DFT results

amorphous In-Ga-Zn-O (In:Ga:Zn = 2:3:1), hydroxyl's O at interstitial H (charge +1)
functional: LAK ΔSCF on r²SCAN geometries
remark: a learned potential made the glass; some sites aren't minima in HSE06; some sites include a lasting rearrangement of the glass
site-to-site variation (1σ) in the O 1s core-level shift across 34 sites: 0.35 eV

amorphous In-Ga-Zn-O (In:Ga:Zn = 3:1:1), O atom (bonded to 3 In; 3.58 Å from the defect) at an O vacancy holding one H (charge -1; as H on metal; the missing O was bonded to 2 In and 2 Zn; nearest metals Zn at 1.7 Å, In at 2.2 Å, Zn at 2.3 Å, In at 2.6 Å and Zn at 3.7 Å)
functional: DFT-r2SCAN
remark: not checked against measurements; a learned potential made the glass; it may ionize in a larger cell; metals trap two of the electrons, and in HSE06 such forms are almost never as stable as charge +1; without the cell's charged background, about 0.2 eV higher per unit of positive charge; with the core hole its sign may differ
O 1s XPS binding energy shift (initial-state approximation) referenced to the mean of all O sites in the defect-free film: -0.26 eV
initial-state ΔBE(O 1s) vs. the same atom without the defect: -0.19 eV